First-principles data

hydroxylated m-ZrO2(-111) with 4.5 bridging OH/nm², band of the Zr-O stretch of O bonded to Hf and Zr (mixed with the antisymmetric Zr-O stretch of O bonded to Hf and three Zr; the lower in wavenumber of 2 such; one mode per cell) at the reacting site after the step O-H* + O-HfCl3* → (O)2HfCl2* + HCl (earlier: HfCl4 binds at O-H and loses Cl as HCl), 1.3 nm² cell by rev-vdW-DF2 (remark: not checked against measurements; the product may have lower forms; less sure, as it couples to atoms that were held) => integrated IR absorption intensity per cell, polarised along the surface normal 8.4 km/mol
AlH(CH3)2 adsorbed on Al-terminated θ-CuAl2(001) precovered with 9.6 Cl per nm², 1.46 nm² cell by rev-vdW-DF2 (remark: the surface itself rearranges; the layer rearranges into a higher form than its reference, and a lower one may exist; the layer has a lower arrangement that the search missed; may include a further rebuilding of the surface) => minimum adsorbate–surface H–Al distance 1.70 angstrom, Al–C bond length in the adsorbate 1.95 angstrom, Al–H bond length in the adsorbate 1.77 angstrom
gas-phase dissociation NiMe2(tmeda) → NiMe(tmeda) + CH3, tmeda: tetramethylethylenediamine by r2SCAN-D4//ωB97X-D3(BJ) (remark: not checked against measurements) => BDE at 0 K 2.10 eV
aluminum nitride (AlN), W incorporated on the Al sublattice, charge -1, spin 2, about Cs symmetry, nucleus: Al with 4 N at 1.85 to 1.91 Å, 2.92 Å from the atom with the most spin, mean of 2 alike by DFT-HSE06 (remark: sensitive to the k-mesh) => ²⁷Al quadrupolar coupling constant -3.97 MHz, asymmetry of the EFG tensor 0.28, atomic spin population (Voronoi partitioning) 0.103 electrons, l = 0 projected spin population in the atom's PAW sphere 0.002 electrons, p contribution to the site's PAW-sphere spin magnetisation 0.012 electrons, Nd↑ − Nd↓ in the atom's PAW sphere 0.015 electrons
palladium silicide (Pd2Si) (space group P-62m, hexagonal), Al diffusion via vacancies, on Pd's site, paired with a vacancy of Pd, rich limits set by the pure elements or spontaneous vacancies, ignoring other compounds by PBEsol on r2SCAN geometries (remark: the same calculation in r2SCAN missed its lab check; diffusion in real samples may be far faster) => activation energy for diffusion including vacancy formation in the palladium-rich limit 2.84 eV, activation energy for diffusion including vacancy formation in the silicon-rich limit 1.69 eV
hafnium silicate (HfSiO4) (space group I41/amd, tetragonal), H interstitial paired with F incorporated on the O sublattice, charge -1, spin 1/2, about C1 symmetry, nucleus: O with 1 Si at 1.61 Å and 2 Hf at 2.20 Å, 2.2 Å from the atom with the most spin by r2SCAN on HSE06 geometries (remark: this charge is never the stable one; the sign means little, as η is near 1) => ¹⁷O CQ 2.53 MHz
α-cristobalite SiO2(101) with 4.9 single silanols per nm², band of the Hf-O stretch of OH bonded to Hf and Zr (mixed with the skeletal bend at Zr bonded to three Cl and two O; one mode per cell) at the reacting site after the step Hf-O-H* + ZrCl4 → Hf-O-ZrCl3* + HCl (earlier: HfCl4 binds at O-H and loses Cl as HCl, then H2O replaces the grafted group's Cl with OH, releasing HCl (three times)), 1.6 nm² cell by r2SCAN+rVV10 (remark: not checked against measurements; the product may have lower forms) => integrated IR absorption intensity per cell, polarised along the surface normal 1.3 km/mol
cleavage of SiHCl3* into SiHCl2* and Cl* on NiSi(111) with Ni/Si termination and 1.9 preadsorbed EtCp per nm², 1.54 nm² cell by harmonic transition-state theory on rev-vdW-DF2 (remark: this method missed its lab check on clean surfaces' barriers; the layer rearranges into a higher form than its reference, and a lower one may exist) => log10(kf/s⁻¹) at 200 °C 1.2, log10(kf/s⁻¹) at 300 °C 3.1, log10(kf/s⁻¹) at 400 °C 4.5, log10(k_rev/s⁻¹) at 300 °C, per site at unit coverages -9.7, log10(sr) at 300 °C, with sr the reactive sticking coefficient without blocking by the layer -8.6
short-circuited TiN(111)/Hf0.5Zr0.5O2(001)/TiN(111) capacitor with a polar Pca2_1 film and Ti-terminated electrodes, 8 cation planes thick, ordered alloy, rock-salt TiN strained to fit the film, abrupt single-domain model, polarization counted from cubic fluorite, polarized from bottom to top, with one O vacancy between cation planes 2 and 3 from the bottom, on a site that is threefold in the bulk, one per 79 Å², neutral cell by RPBE on r2SCAN+rVV10 geometries (remark: not checked against measurements; the film became distorted at an interface) => vacancy formation energy E_f (O2 reference at 0 K, no correction) 5.75 eV
the reaction Ru(CH2CHCHCH2)(PhEt)* → Ru(CH2CHCHCH)(PhEt)* + H* on Ru(10-15) precovered with 5.9 CO per nm², 1.69 nm² cell, PhEt: ethylbenzene by optB88-vdW//rev-vdW-DF2 (remark: the same calculation in rev-vdW-DF2 missed its lab check on clean surfaces' barriers) => ΔΔE_TS (covered − clean, each vs. gas phase) 0.37 eV
ditungsten carbide (W2C) (space group P-31m, trigonal), Nb incorporated on the W sublattice by DFT-r2SCAN (remark: not checked against measurements) => solution energy of Nb relative to bulk Nb and bulk W -1.13 eV
zinc oxide (ZnO), N incorporated on the O sublattice paired with Ag incorporated on the Zn sublattice, charge 0, spin 1, about C1 symmetry, nucleus: N with 3 Zn at 1.97 to 2.08 Å and 1 Ag at 2.02 Å, part of the defect and with the most spin by PBEsol on HSE06 geometries (remark: the ground state is unsure) => isotropic hyperfine parameter A_iso of ¹⁴N 11.3 MHz, nitrogen-14 anisotropic hyperfine parameter (A∥ − a)/2 -9.37 MHz, CQ(¹⁴N) -3.24 MHz, atomic spin population (Voronoi partitioning) 0.774 electrons